Computed values

tetragonal Fe$_2$Ge$_3$ (No. 116), neutral germanium-site vacancy (5-fold site), 40-atom host supercell, Ge-rich regime
functional: r²SCAN+rVV10
remark: doubtful: it includes the strain energy of another functional's geometry
defect formation energy: 0.3 eV

In3Ga2P5 (Imm2), neutral Ga-on-P antisite (site 1 of 3), 30-atom cell, from the pure elements
functional: vdW-DF2
remark: doubtful: it includes the strain energy of another functional's geometry
defect formation energy: 2.2 eV

BaN2Ti (P4/nmm), V_N (q = 0) (4-fold site), 32-atom cell, from the pure elements
functional: r²SCAN
defect formation energy: 3.2 eV

tetragonal U$_2$Rh$_2$In (No. 127), neutral indium-site vacancy, 30-site supercell, all Δμ = 0 relative to the elemental phases
functional: HSE
remark: doubtful: it includes the strain energy of another functional's geometry
defect formation energy: 2.3 eV

monoclinic ordered Rb$_{0.5}$K$_{1.5}$CuAs (No. 6), neutral interstitial hydrogen atom, 32-site supercell, all Δμ = 0 relative to the elemental phases
functional: vdW-DF3-opt1
defect formation energy: 0.5 eV

monoclinic lutetium pyrogermanate (No. 12), neutral lutetium-site vacancy, 33-site supercell, all Δμ = 0 relative to the elemental phases
functional: MACE-MPA-0+D3(BJ) (machine-learned potential)
defect formation energy: 14.8 eV

tetragonal ScTiCu$_4$GaAl (No. 123), neutral gallium on the aluminum site, 32-site supercell, all Δμ = 0 relative to the elemental phases
functional: GGA-PBEsol
defect formation energy: 0.2 eV

tetragonal Ta$_3$Pd$_2$ (No. 139), neutral tantalum-site vacancy (next to 5 Pd and 9 Ta), 25-atom host supercell, Pd-rich regime
functional: PET-OMat-S (machine-learned potential)
defect formation energy: 2.4 eV

trigonal Ti$_3$Cu$_4$Ge$_2$ (No. 157), neutral copper on the titanium site, 27-site supercell, all Δμ = 0 relative to the elemental phases
functional: PET-MAD-S 1.6 (machine-learned potential)
defect formation energy: 1.9 eV

monoclinic Ga$_8$N$_7$P (No. 8), neutral nitrogen-site vacancy (site 1 of 5), 32-site supercell, all Δμ = 0 relative to the elemental phases
functional: PET-OMAD-S (machine-learned potential)
defect formation energy: 2.4 eV

W4MoGe5Si5 (Cm), neutral W-on-Si antisite (site 4 of 5), 30-atom cell, from the pure elements
functional: HSE
remark: doubtful: it includes the strain energy of another functional's geometry
defect formation energy: 3.7 eV

monoclinic Co$_2$Pt$_2$Ni$_3$ (No. 12), neutral interstitial carbon atom, 28-site supercell, all Δμ = 0 relative to the elemental phases
functional: GGA-PBEsol
defect formation energy: 1.2 eV

trigonal PuRhGa (No. 157), neutral rhodium on the plutonium site, 27-site supercell, all Δμ = 0 relative to the elemental phases
functional: GGA-PBEsol
remark: not the ground state
defect formation energy: 1.3 eV

tetragonal ScHf$_2$Pt$_9$ (No. 123), neutral hafnium-site vacancy, 24-site supercell, all Δμ = 0 relative to the elemental phases
functional: GGA-PBEsol
defect formation energy: 5.6 eV

tetragonal CaPt$_4$P$_2$ (No. 136), neutral calcium on the platinum site, 28-site supercell, all Δμ = 0 relative to the elemental phases
functional: DFT-LDA
remark: doubtful: it includes the strain energy of another functional's geometry
defect formation energy: -1.1 eV

In9Ga2Sn (Pmmm), neutral In vacancy (site 6 of 6), 24-atom cell, from the pure elements
functional: PET-MAD-S 1.6 (machine-learned potential)
remark: doubtful: it relaxed to a cell whose proportions differ from the given one's by over 8%
defect formation energy: 0.1 eV

rhombohedral Zr$_6$AlO (No. 148), neutral oxygen-site vacancy, 32-site supercell, all Δμ = 0 relative to the elemental phases
functional: r²SCAN+D3(BJ)-ATM
defect formation energy: 6.0 eV

Na2CdGeO4 (I-4), neutral Ge vacancy, 40-atom cell, from the pure elements
functional: SevenNet-l3i5+D3(BJ) (machine-learned potential)
defect formation energy: 11.1 eV

monoclinic Sr$_2$RuCoO$_6$ (No. 12), neutral cobalt-site vacancy, 40-site supercell, all Δμ = 0 relative to the elemental phases
functional: r²SCAN
defect formation energy: 4.6 eV

tetragonal Rb$_5$Hg$_{19}$ (No. 87), neutral interstitial mercury, 24-atom host supercell, Rb-rich regime
functional: r²SCAN
defect formation energy: 0.9 eV

triclinic cadmium pyrophosphate (No. 2), neutral oxygen-site vacancy (site 1 of 7), 44-site supercell, all Δμ = 0 relative to the elemental phases
functional: GGA-PBEsol
defect formation energy: 4.0 eV

tetragonal Rh$_2$InSi (No. 123), neutral rhodium-site vacancy, 32-site supercell, all Δμ = 0 relative to the elemental phases
functional: SevenNet-0 (machine-learned potential)
defect formation energy: 1.1 eV

monoclinic Hf$_4$Ta$_2$Al$_3$C$_3$ (No. 15), neutral aluminum-site vacancy (site 1 of 2), 24-site supercell, all Δμ = 0 relative to the elemental phases
functional: HSE
remark: doubtful: it includes the strain energy of another functional's geometry
defect formation energy: 3.3 eV

tetragonal RuIr$_2$NiAl$_4$ (No. 99), neutral ruthenium on the iridium site (14-fold site), 32-site supercell, all Δμ = 0 relative to the elemental phases
functional: DFT-LDA
remark: doubtful: it includes the strain energy of another functional's geometry
defect formation energy: 0.3 eV